Calculated properties

HISS run on Ti-Cr-Ni compound Ti6CrNi5 (space group Cmmm) finished: average volume per atom = 13 A^3/atom
HSE06+D3(BJ) run on C16H6Cl2N4 (space group P21/c), at 3 GPa finished: calculated minimum direct band gap = 2.195 eV, hole eff. mass (directional harmonic avg.) = 2.209 mₑ
SevenNet-0+D3(BJ) (machine-learned potential) run on Rb3CrO8 (space group I-42m) finished: frequency of the lowest Γ-point optical mode (negative values denote imaginary frequencies) = 50.11 1/cm
HSE06 run on magnesium cadmium oxide MgCd3O4 (space group Pmmm), +3% biaxial strain in the (001) plane finished: calculated energy band gap = 1.2 eV
r2SCAN run on Sn5Ge3O8 (space group I4mm), on the lattice of Pb5Ge3O8 finished: CBM effective mass = 0.36 mₑ
r2SCAN run on Zn4Pd2GaAl (space group P-6m2) finished: average volume per atom = 15 A^3/atom
r2SCAN run on CaCu3Si2 (space group P6/mmm) finished: calculated density = 5.281 g/cm^3, average distance from each atom to its closest neighbor = 2.518 Å, unit-cell edge length a = 5.276 Å, c-axis length = 3.741 Å, mean distance between the copper site and the 8 closest atoms = 2.525 Å
HSE06+D3(BJ) run on C20H12N4NiS8 (space group P-1), at 4 GPa finished: calculated energy band gap = 0.0 eV
SOGGA run on MgCdTe2 (space group Amm2), +3% uniaxial strain along [010], other dimensions held finished: median of the optical transition energies = 4.411 eV, elastic strain energy = 2.509 meV/atom, uniaxial stress (+ tensile, − compressive) = 0.898 GPa
HSE06 run on Zn2SnGeN4 (space group Pmn21) finished: maximum first-shell bond length around zinc = 2.060 Å
LDA run on SnNBr (space group R-3m) finished: average volume per atom = 18 A^3/atom
SevenNet-0 (machine-learned potential) run on CsUF6 (space group R-3) finished: bulk modulus K = 17 GPa
LDA run on Si3GeC2 (space group Cmc21), +1% uniaxial strain along [100] finished: hole eff. mass (directional harmonic avg.) = 0.642 mₑ, elastic strain energy = 1.220 meV/atom, uniaxial stress (+ tensile, − compressive) = 3.017 GPa
rev-vdW-DF2 run on Zn2Ga2S5 (space group P63/mmc) finished: calculated energy band gap = 0.8 eV
PBEsol run on barium strontium aluminum fluoride BaSrAl2F10 (space group C2), on the lattice of BaSrGa2F10 finished: CBM effective mass = 0.54 mₑ
vdW-DF2 run on SnBrI (space group Pnma) (remark: doubtful) finished: hole eff. mass (directional harmonic avg.) = 0.970 mₑ